Simulation summary

When Mn on the Ir site (Mn<sub>Ir</sub>) (14-fold site) in rhombohedral Zr-Ir compound Zr<sub>3</sub>Ir<sub>4</sub> (space group R-3) (1 of 16 replaced) is calculated with r²SCAN, the density of states within about 0.4 eV of the Fermi level is 0.584 states/eV per atom, the spin polarisation near the Fermi level is 1.23 %, the net spin moment of the cell is 5.887 μB and the largest spin moment on one atom is 4.098 μB.